DFT results

Crystal; Space group; Case; Method; Remark; Result
Al7Ga2W2; -; (010) film, ~12 Å thick, indexed on the ordered crystal's axes, outermost Ga replaced by Cd; HSE06 hybrid DFT; -; density of electronic states g(E) within roughly 0.2 eV on either side of the Fermi level 0.356 states/eV per atom
Rh2Pt; P-3m1; (0001) surface, 6.6 Å film; optB86b-vdW; -; density of electronic states g(E) within roughly 0.2 eV on either side of the Fermi level 2.130 states/eV per atom
Fe3As; P63/mmc; -; r2SCAN meta-GGA; -; "density of electronic states g(E) within roughly 0.2 eV on either side of the Fermi level 0.483 states/eV per atom; spin polarization near the Fermi level -32.34 %; largest on-site spin moment 2.805 μB"
MgSc2Ge2; P4/mbm; (100) surface, 13.9 Å film; DFT (PBEsol); -; density of electronic states g(E) within roughly 0.2 eV on either side of the Fermi level 0.442 states/eV per atom
Co5Pd; P4/mmm; (110) surface, 3.6 Å film; WC; -; "density of electronic states g(E) within roughly 0.2 eV on either side of the Fermi level 1.133 states/eV per atom; spin polarization near the Fermi level -76.49 %; largest on-site spin moment 1.906 μB"
V2ZrHf2Se10; C2/m; sheet, number of layers: 2; r2SCAN+rVV10; -; "density of electronic states g(E) within roughly 0.2 eV on either side of the Fermi level 0.290 states/eV per atom; largest on-site spin moment 1.464 μB"
Rh2ZnSn4; R-3m; -; r2SCAN meta-GGA; -; density of electronic states g(E) within roughly 0.2 eV on either side of the Fermi level 0.385 states/eV per atom
Cu2V; I4/mmm; -; HISS; -; "density of electronic states g(E) within roughly 0.2 eV on either side of the Fermi level 0.579 states/eV per atom; mean Fermi speed 5.456 10⁵ m/s"
InTi5; P-62m; (10-10) slab, 8.7-Å-thick slab; r2SCAN+SOC; -; density of electronic states g(E) within roughly 0.2 eV on either side of the Fermi level 1.493 states/eV per atom
Zn4Rh5Si; P4/mmm; (110) slab, 8.3-Å-thick slab; DFT (PBEsol); -; density of electronic states g(E) within roughly 0.2 eV on either side of the Fermi level 0.627 states/eV per atom
InZnAu2Ba; I-4m2; (100) slab, 6.7-Å-thick slab; vdW-DF-cx; -; density of electronic states g(E) within roughly 0.2 eV on either side of the Fermi level 0.437 states/eV per atom
Al4Mo2Sc; I4/mmm; (101) slab, 16.5-Å-thick slab; DFT-LDA; -; density of electronic states g(E) within roughly 0.2 eV on either side of the Fermi level 0.545 states/eV per atom
Zn2RhTi3; P4mm; (110) slab, 8.8-Å-thick slab; HSE06 hybrid DFT; -; density of electronic states g(E) within roughly 0.2 eV on either side of the Fermi level 0.542 states/eV per atom
IrSr2N2; I4/mmm; (001) slab, 18.6-Å-thick slab; vdW-DF-cx; -; density of electronic states g(E) within roughly 0.2 eV on either side of the Fermi level 0.747 states/eV per atom
GaNi2Zr; -; (110) film, approximately 8 Å thick, with In on the outermost Ga sites; r2SCAN meta-GGA; -; density of electronic states g(E) within roughly 0.2 eV on either side of the Fermi level 0.602 states/eV per atom
AuV2S4; Imm2; (110) slab, 9.2-Å-thick slab; r2SCAN meta-GGA; -; density of electronic states g(E) within roughly 0.2 eV on either side of the Fermi level 0.356 states/eV per atom
CuIrHfSc; F-43m; (110) slab, 11.4-Å-thick slab; r2SCAN meta-GGA; -; density of electronic states g(E) within roughly 0.2 eV on either side of the Fermi level 0.649 states/eV per atom
TiRhCoZn; F-43m; (110) surface, 8.3 Å film; r2SCAN+rVV10; -; density of electronic states g(E) within roughly 0.2 eV on either side of the Fermi level 0.588 states/eV per atom
NiPd3Co2; P3m1; (11-20) slab, 3.9-Å-thick slab; DFT (PBEsol); -; "density of electronic states g(E) within roughly 0.2 eV on either side of the Fermi level 1.458 states/eV per atom; spin polarization near the Fermi level -58.41 %; largest on-site spin moment 2.024 μB"
In3Pd2Ca3Ge; P-62m; (10-10) slab, 19.7-Å-thick slab; HSE06 hybrid DFT; -; density of electronic states g(E) within roughly 0.2 eV on either side of the Fermi level 0.288 states/eV per atom
Sc2MgN; P63/mmc; -; DFT-LDA; -; density of electronic states g(E) within roughly 0.2 eV on either side of the Fermi level 0.966 states/eV per atom
RhHfAs; P-62m; (10-10) slab, 17.2-Å-thick slab; DFT (PBEsol); -; density of electronic states g(E) within roughly 0.2 eV on either side of the Fermi level 0.522 states/eV per atom
AgSeO3; P21/m; -; HSE03; -; density of electronic states g(E) within roughly 0.2 eV on either side of the Fermi level 0.461 states/eV per atom
Pd6InBi2; P-62m; (10-10) surface, 6.5 Å film; r2SCAN meta-GGA; -; density of electronic states g(E) within roughly 0.2 eV on either side of the Fermi level 0.488 states/eV per atom
AlAg2Y3; P-3m1; -; HSE06 hybrid DFT; -; density of electronic states g(E) within roughly 0.2 eV on either side of the Fermi level 0.576 states/eV per atom
Zn3Cu2Ni; P-3m1; (10-10) slab, 10.6-Å-thick slab; r2SCAN+rVV10; doubtful; density of electronic states g(E) within roughly 0.2 eV on either side of the Fermi level 0.363 states/eV per atom
Sn2V; I4/mcm; (101) slab, 4.1-Å-thick slab; DFT (PBEsol); -; density of electronic states g(E) within roughly 0.2 eV on either side of the Fermi level 0.648 states/eV per atom
AlZn4Pd5; P4/mmm; -; DFT (PBEsol); -; density of electronic states g(E) within roughly 0.2 eV on either side of the Fermi level 0.328 states/eV per atom
Sn3Si6C; Imm2; (010) slab, 5.9-Å-thick slab; MGGAC; -; density of electronic states g(E) within roughly 0.2 eV on either side of the Fermi level 0.218 states/eV per atom
Al3CoTa2; P63/mmc; (10-10) slab, 13.2-Å-thick slab; HSE06 hybrid DFT; -; density of electronic states g(E) within roughly 0.2 eV on either side of the Fermi level 0.388 states/eV per atom
MgSc3In2; P-3m1; (10-10) surface, 8.6 Å film; r2SCAN+D3(BJ); -; density of electronic states g(E) within roughly 0.2 eV on either side of the Fermi level 0.953 states/eV per atom
GaY6Sb2; P-62m; (10-10) slab, 21.2-Å-thick slab; r2SCAN meta-GGA; -; density of electronic states g(E) within roughly 0.2 eV on either side of the Fermi level 1.167 states/eV per atom